| crystal | case | method | Hirshfeld atomic charge of Mo [e] | Hirshfeld q$_{min}$(Cl) [e] | Hirshfeld charge of the most positive chlorine atom [e] | Hirshfeld fragment charge, pyridine [e] |
|---|---|---|---|---|---|---|
| gaseous MoCl5(py)⁺ | singlet, cation of: pentachloro(pyridine)molybdenum | ωB97X-D3(BJ) | 0.77 | -0.03 | 0.04 | 0.32 |